LAK on r²SCAN geometries predicts that an In atom (with a share of the trapped electrons; neighbours O at 2.10, 2.25, 2.27 and 2.29 Å; nearest metal Ga at 2.88 Å; 1.88 Å from the defect) at an O vacancy (charge 0; the missing O was bonded to 2 In and 2 Ga; nearest metals In at 1.9 Å, Ga at 2.2 Å, In at 2.3 Å, Ga at 2.4 Å and In at 2.9 Å) in amorphous oxide with a metal composition of In:Ga:Zn = 3:2:1 (remark: such values missed their lab check, which had only other elements; a learned potential made the glass) has a ¹¹⁵In quadrupolar coupling constant C_Q of -331 MHz and a η$_Q$ of 0.72.
rev-vdW-DF2 gives the band of the C-H stretch of CH3 bonded to Al and Si (one mode per cell) at the reacting site after the step SiMe3(NMe2) → SiMe3* + NMe2* on bare AlN(10-10) (slab model with a cell area of 0.9 nm²) (remark: not checked against measurements; the product may have lower forms) an IR band intensity per simulation cell (electric field along the surface normal) of 0.6 km/mol.
ωB97M-V//ωB97X-D3(BJ) gives NH$_2$⁻ loss from BH(NH$_2$)⁻ to form BH in the gas phase (remark: not checked against measurements; more diffuse functions might bind the anion more; the ion is at best metastable) a dissociation energy (T = 0 K) of 4.23 eV.
B2GP-PLYP-D3(BJ)//ωB97X-D3(BJ) predicts that the gas-phase ion-pair formation e⁻ + SnF2Br → SnFBr⁺ + F⁻ + e⁻ (remark: not checked against measurements) has a thermochemical threshold at 0 K of 9.50 eV.
PBE0-D3(BJ)//ωB97X-D3(BJ) gives the gas-phase dissociative ionization e⁻ + InBr3(NCMe) → InBr3 + MeCN⁺ + 2 e⁻ (NCMe: acetonitrile) (remark: not checked against measurements) a thermochemical threshold at 0 K of 12.62 eV.
HSE06 on r²SCAN geometries predicts that an O atom (bonded to 1 In, 1 Ga and 1 Zn; 3.40 Å from the defect) at an O vacancy holding one H (charge -1; as H on metal; the missing O was bonded to 2 In and 1 Zn; nearest metals In at 1.6 Å, In at 1.8 Å, Zn at 2.2 Å, Zn at 2.6 Å and In at 3.4 Å) in amorphous InGaZnO4 of low density (5.24 g/cm³) (remark: such values missed their lab check; a learned potential made the glass; metals trap two of the electrons, and in HSE06 such forms are almost never as stable as charge +1) has a ¹⁷O quadrupole coupling C_Q (eQV_zz/h) of -4.51 MHz.
DFT-PBEsol predicts that Ce-substituted Pca2₁ Hf$_{0.5}$Zr$_{0.5}$O$_2$, 6.25% of cation sites ((111)-oriented film, ε = -2% (biaxial), one Hf$_{15}$Zr$_{15}$Ce$_2$O$_{64}$ special quasirandom structure, monodomain, x1 along the long cell axis, x3 along P referenced to fluorite) (remark: not checked against measurements) has a piezoelectric modulus d$_{33}$,f of a laterally clamped film along the surface normal of -3.77 pm/V.
rev-vdW-DF2 gives the band of the C-C stretch of CH bonded to two C and Ru (the higher in wavenumber of 2 such; 2 modes per cell) at the reacting site after the step Si-H* + RuCp2 → Si-Ru(C5H5)* + CpH on H-terminated Si(100)-(2×1) (one H per dimer atom) (slab model with a cell area of 1.2 nm²) (remark: the product may have lower forms) a d$_{avg}$ of the bonds involved in the stretching mode of 1.437 Å.
transition-state theory on r²SCAN+rVV10 gives the reaction O-[C3H9Si]* + MoO2Cl2 → O-MoO2Cl* + [C3H9Si]Cl at a full inhibitor layer of chlorotrimethylsilane (bound by SiMe3Cl + H* → SiC3H9* + HCl; 2.7 per nm²), less one molecule per cell, on amorphous Al2O3 with 7.2 OH per nm² (1.11 nm² cell, gas at 10 Pa) (remark: not checked against measurements; one patch of a glass that a learned potential made; the slab has a lower form; with estimated vibrations) a log10(r$_{net}$ / s⁻¹) per site at 250 °C, competing reactions neglected of -4.3, a log10(r$_{net}$ / s⁻¹) per site at 400 °C, competing reactions neglected of -3.8 and a log10(r$_{net}$ / s⁻¹) per site at 550 °C, competing reactions neglected of -3.4.
ωB97X-D3(BJ) predicts that gaseous ZrEt4⁻ (doublet, anion of: tetraethylzirconium) has a Hirshfeld charge of the zirconium atom of 0.50 e, a Hirshfeld charge q(Et) of each ethyl ligand of -0.37 e, a Hirshfeld atomic spin population of zirconium of 0.78 and a Hirshfeld spin population on each ethyl ligand of 0.05.
PBEsol on r²SCAN+rVV10 geometries predicts that a tetragonal P4mm PbTiO$_3$(001) slab between two Ni-terminated NiAl(001) contacts held at the same potential (17 cation layers, TiO$_2$-terminated, CsCl-type NiAl strained to match the film, abrupt interfaces, single domain) (remark: the same calculation in HSE06 missed its lab check; carriers spilled into the film in r2SCAN+rVV10, so barriers and fields reflect a pinned band edge, not the interface) has a φ$_{Bn}$ at the interface where P points from the electrode into the film of 0.55 eV, an electron SBH at the interface on the head side of the polarization vector of -0.42 eV, an E$_F$ − E$_V$ at the interface that the polarisation points away from of 1.09 eV and a hole Schottky barrier height with polarization pointing toward the interface of 2.06 eV.
r²SCAN+rVV10 predicts that wurtzite GaN with Dy on 25% of the cation sites (stress-free, one quasi-random Ga36Dy12N48 cell, single domain) (remark: not checked against measurements) has an elastic stiffness constant C$_{11}$ of 261 GPa, an elastic stiffness constant C$_{12}$ of 131 GPa, an elastic stiffness constant C$_{13}$ of 116 GPa, an elastic stiffness constant C$_{33}$ of 254 GPa and an elastic stiffness constant C$_{44}$ of 69 GPa.
r²SCAN+rVV10 gives the reaction Si2H6(g) → Si2H5* + H* (dissociative adsorption) at two bonded surface atoms (bare Ge and bare Ge) on Ge(110) surface with its remaining dangling bonds terminated by H (1.36 nm² simulation cell) (remark: this method missed its lab check on barriers) a surface reaction barrier from the adsorbed reactant, E$_{act}$ of 0.68 eV, a relative energy of the transition state (zero = separated reactants) of 0.25 eV, an activation energy of the reverse reaction of 1.94 eV and a ΔE‡_overall, largest rise from any state to a subsequent one of 0.68 eV.
LDA on r²SCAN+rVV10 geometries predicts that a T-phase (P42/nmc) ZrO$_2$ (100) film with 8 layers of metal ions and vacuum on both sides (hkl in the 3.6 × 3.6 × 5.2 Å cell setting, 3 NH$_3$/37 Å² adsorbed on each face) (remark: not checked against measurements; some molecules are loosely bound and turn easily; sensitive to the arrangement of H) has a size of the vacuum-level shift from one face to the other of 0.02 eV.
DD-PBE0 gives amorphous gallium zinc oxide (2:1 Ga:Zn) with one O replaced by N (for E$_F$ at the conduction band minimum and ½N$_2$ and ½O$_2$ reservoirs, at the oxygen site formerly bound to gallium at 1.85 and 1.92 Å and zinc at 2.20 and 2.24 Å) (remark: a learned potential made the glass; not checked against measurements, and a related check on crystals missed; a single hole may be bound too weakly; one site in one model; may include the glass's own relaxation) a defect formation energy, q = 0 of 4.85 eV.
r²SCAN+rVV10//rev-vdW-DF2 predicts that the reaction HBr* → Br* + H* on Al-terminated Al3Ti(110) (remark: the same calculation in rev-vdW-DF2 missed its lab check) has an energy barrier for the surface reaction from the adsorbed initial state of 0.08 eV and a transition-state energy relative to the gas-phase reactant of -0.19 eV.
DLPNO-CCSD(T)/CBS//B3LYP-D4 plus ωB97M-V/SMD solvation with no outer waters and a literature proton hydration energy predicts that the aqueous equilibrium [WO3(OH)]⁻ + Cl⁻ + H2O + H⁺ ⇌ [WO2Cl(OH)2(H2O)]⁻ (remark: not checked against measurements, and ωB97M-V/SMD's mean absolute error on binding constants is 8.1 log units) has a common logarithm of the reaction equilibrium constant at 25 °C of 5.7.
DFT-PBEsol predicts that the fcc Cu(111) / Al4-terminated Pnma Al3Ni(011) junction (stacking from bottom to top, 20:2 coincidence cell, strain ≤ 2.1%, close-packed rows rotated by 7° from one crystal to the next) (remark: the same calculation in r2SCAN missed its lab check; an idealized interface) has a work of adhesion between the lower Cu and the upper Al$_3$Ni of 2.76 J/m2.
scalar-relativistic Hartree-Fock gives an isolated pair of neutral Mg and Rb atoms (lowest electronic state found, relative to the separate atoms) (remark: not checked against measurements) an energy relative to the separated atoms at R = 1.8 Å of 8.610 eV, an energy relative to the separated atoms at R = 2 Å of 5.548 eV, an energy relative to the separated atoms at R = 2.2 Å of 3.793 eV, an energy relative to the separated atoms at R = 2.4 Å of 2.679 eV, an energy relative to the separated atoms at R = 2.6 Å of 1.874 eV and an energy relative to the separated atoms at R = 2.8 Å of 1.270 eV.
ωB97M-V/SMD//B3LYP-D4 gives OH⁻ attack on a Si(OH)$_2$F-OSiH$_3$ cluster representing SiO$_2$ with Si–O bond rupture in aqueous medium (explicit solvation by 3 further H2O, 1 mol dm⁻³ etchant, by an associative mechanism) (remark: this method missed its lab check) a maximum Gibbs energy rise from the reactants or any minimum to a later transition state at 25 °C of 53.9 kJ mol⁻¹, a common logarithm of the transition-state theory (TST) rate per bond per second in 1 molar etchant at 25 °C of 3.3 and a decimal logarithm of the second-order Eyring rate coefficient per bond in dm³ mol⁻¹ s⁻¹ at 25 °C and infinite dilution of 8.1.
scalar-relativistic r²SCAN gives the Ar + Zr system (two neutral atoms in free space) (lowest-energy electronic solution found) an energy of the next electron configuration found above the lowest at 0.3 Å separation of 0.88 eV, an energy of the next electron configuration found above the lowest at 0.35 Å separation of 0.09 eV, an energy of the next electron configuration found above the lowest at 0.4 Å separation of 0.55 eV, an energy of the next electron configuration found above the lowest at 0.45 Å separation of 0.60 eV, an energy of the next electron configuration found above the lowest at 0.5 Å separation of 0.49 eV and an energy of the next electron configuration found above the lowest at 0.6 Å separation of 0.59 eV.
LAK on r²SCAN geometries predicts that an H atom (neighbours In at 1.87 Å (which has 5 O), In at 2.23 Å (5 O), In at 2.25 Å (4 O); nearest O at 2.52 and 2.59 Å) at an O vacancy holding one H (charge -1; as H on metal; the missing O was bonded to 4 In; nearest metals In at 1.8 Å, In at 2.0 Å, In at 2.6 Å, In at 2.8 Å and In at 3.4 Å) in amorphous oxide with a metal composition of In:Ga:Zn = 4:1:1 (remark: such values missed their lab check, which had only other elements; a learned potential made the glass; it may ionize in a larger cell; metals trap two of the electrons, and in HSE06 such forms are almost never as stable as charge +1) has a NQCC C_Q for ²H of 0.030 MHz and a η$_Q$ of 0.54.
HSE06-D3(BJ)//r²SCAN+rVV10 predicts that the reaction ZnCl* + F* → ZnFCl(g) at the added Zn atom (originally bonded to 5 F) on ZnF$_2$(110) plus one ZnF$_2$ unit (in-plane supercell area: 1.65 nm2) (remark: not checked against measurements) has an energy cost of releasing the etch product from the surface into the gas phase of 1.95 eV.
detailed balance with unit sticking on rev-vdW-DF2 predicts that WI$_3$ adsorbed on Si-terminated t-WSi$_2$(112) (remark: this method missed its lab check on binding energies) has a log10 k$_{des}$ (s⁻¹) at 200 °C of -45.2, a log10 k$_{des}$ (s⁻¹) at 300 °C of -34.1 and a log10 k$_{des}$ (s⁻¹) at 400 °C of -26.3.
PBEsol on rescaled r²SCAN geometries predicts that Au in Fm-3m (remark: not checked against measurements) has a ballistic conductance per cross-sectional area of the bulk crystal for [011] transport at 300 K of 0.918 ×10¹⁵ S/m².
harmonic transition-state theory on optB88-vdW//rev-vdW-DF2 gives cyclo[CH$_2$CH$_2$CHCHCH]* → CpH* + H* on W(110) (remark: the same calculation in rev-vdW-DF2 missed its lab check on barriers) a log10(k$_f$/s⁻¹) at 200 °C of 11.7, a log10(k$_f$/s⁻¹) at 300 °C of 11.9, a log10(k$_f$/s⁻¹) at 400 °C of 12.1 and a log10 k$_b$ (s⁻¹ per site, unit coverages) at 300 °C of 6.0.
PBE0-D3(BJ)//ωB97X-D3(BJ) gives the gas-phase electron-impact dissociative ionization e + TaOCl$_2$ → TaCl$_2$⁺ + O + 2e (remark: not checked against measurements) a thermochemical threshold at 0 K of 15.66 eV.
r²SCAN on r²SCAN+rVV10 geometries predicts that a surface O atom (bonded to Si, and to Ta of the adsorbate; 0.4 Å below the adsorbate-free surface's top heavy atom; one of 3 alike) beside the adsorbed product of the step O-H* + (O)2TaCl3* → (O)3TaCl2* + HCl (earlier: TaCl5 binds at O-H and loses Cl as HCl, then the grafted group loses Cl as HCl to another O-H) on am-SiO$_2$ with a surface OH concentration of 4.1 per nm² (adsorbate coverage of 0.69 per nm²) (remark: one small patch, and a learned potential made the glass; the surface is metastable, as it has a lower form; the product may have lower forms) has a ground-state QTAIM charge of O of -1.38 e, a q$_{Bader}$(O) with the core hole (hole charge included) of -0.81 e and a full span of initial-state O 1s XPS shifts within the set of like atoms (highest − lowest) of 0.40 eV.
PBE0-D3(BJ) predicts that gaseous PH3 has an electric dipole moment of 0.63 D, an orbital energy of the HOMO of -7.89 eV, a calculated HOMO-LUMO energy gap of 7.65 eV, a ZPVE of 62.8 kJ mol⁻¹, a standard absolute molar entropy, 298 K of 210 J/(mol K) and an ω of the strongest IR band (harmonic) of 2418 cm⁻¹.
B2GP-PLYP-D3(BJ)//ωB97X-D3(BJ) predicts that the gas-phase dissociative ionization e⁻ + SnMeF3 → SnMeF2 + F⁺ + 2 e⁻ (remark: not checked against measurements) has a thermochemical threshold at 0 K of 22.20 eV.
r²SCAN+rVV10 predicts that initially bare C-type (bixbyite) Y$_2$O$_3$(111) after 2-for-1 substitution of Cl for O at 6.2 O sites per square nanometer (in-plane supercell area: 1.94 nm2) (remark: a rebuilt layer, which a real surface needn't reach) has a number of back bonds broken in the simulation cell of 5.
PBE0-D3(BJ)//ωB97X-D3(BJ) gives gaseous (SiCl3)2O (name: hexachlorodisiloxane) (remark: this method's mean absolute error is over its lab check's limit) an EA_adiab of 0.85 eV.